{"compound": "bare Ru(0001) versus amorphous SiO2 with 4.1 F per nm²", "system": "initial uptake of tricarbonyl(trimethylenemethane)ruthenium after the inhibitor (dimethylamino)trimethylsilane (100 Pa; a layer with a one-molecule gap in each cell wherever it stays), at 10 Pa precursor", "method": "transition-state theory on r²SCAN+rVV10 (no better than guessing on published processes)", "remark": "this method missed its lab check on sticking probabilities; first steps on ideal surfaces, not a film's selectivity; one patch of a glass that a learned potential made; the slab has a lower form; this approach missed its lab check on selectivity; uptake on Ru(0001) may be too high; uptake on fluorinated SiO2 is rough", "log10 of the uptake rate on Ru(0001) over that on fluorinated SiO2 (150 °C)": 21.4, "log10 of the uptake rate on Ru(0001) over that on fluorinated SiO2 (250 °C)": 18.0, "log10 of the uptake rate on Ru(0001) over that on fluorinated SiO2 (350 °C)": 15.7}